Calculated properties

Crystal & System & Theory & Remark & VBM depth below vacuum [eV] \\
\hline
ScSb$_3$Se$_3$Te$_3$ & 2D sheet & PBEsol & - & 5.18 \\
GaTe (gallium telluride) & 2D sheet, +1.5% uniaxial strain along the shortest lattice vector & PBE+D3 & - & 5.28 \\
Hf$_4$P$_2$Se$_3$OCl$_2$ & 2D sheet & PBE & doubtful & 5.22 \\
SnI$_2$ (tin(II) iodide) & 2D sheet & MS2 & - & 6.00 \\
SnBiSbTe$_4$ & 2D sheet, isotropic in-plane strain of -1.5% & PBE & - & 4.90 \\
SnPtS$_4$ & 2D sheet & PBEsol & - & 6.07 \\
In$_3$Se$_2$S & 2D sheet & PBE & - & 6.04 \\
ScBCO & 2D sheet, constrained to the InBCO lattice & HSE03 & doubtful & 4.84 \\
HfZrS$_4$ & 2D sheet, isotropic in-plane strain of -1.5% & r2SCAN & - & 6.65 \\
GaS (gallium(II) sulfide) & 2D sheet, isotropic in-plane strain of +3.6% & PBE0 & - & 7.00 \\
SnPtSe$_4$ & 2D sheet & PBEsol & - & 5.45 \\
Mo3S5Te & sheet, +0.5% biaxial strain in its plane & PBE & doubtful & 5.25 \\
PbFI & 2D sheet, isotropic in-plane strain of +0.75% & PBEsol & - & 6.56 \\
SnS$_2$ (tin disulfide) & 2D sheet & PBEsol & - & 6.73 \\
CdZnBr$_4$ & 2D sheet, constrained to the CdZnCl$_4$ lattice & PBEsol+D3(BJ) & - & 6.46 \\
GeSe (germanium selenide) & 2D sheet, isotropic in-plane strain of -1% & PBE & - & 4.38 \\
As (arsenic) & 2D sheet & MS2 & doubtful: it relaxed to a cell whose proportions differ from the given one's by over 8% & 4.78 \\
YInSe$_2$Cl$_2$ & 2D sheet & PBEsol & doubtful & 6.63 \\
WReS2Se2 & sheet & r²SCAN+D3(BJ)-ATM+SOC & doubtful & 4.32 \\
TiS$_2$ (titanium disulfide) & 2D sheet & HSE06 & - & 6.25 \\
TiSnS4 & sheet & PW91 & - & 6.46 \\
MoW$_3$Se$_6$Te$_2$ & 2D sheet, uniaxial strain of +2% in the sheet plane, transverse to the shortest primitive vector & PBEsol & doubtful & 4.86 \\
PtSe$_2$ (platinum diselenide) & 2D sheet & LDA & - & 5.93 \\
GeSb$_2$Se$_4$ & 2D sheet, uniaxial strain of +1% in the sheet plane, transverse to the shortest primitive vector & r2SCAN & doubtful & 4.95 \\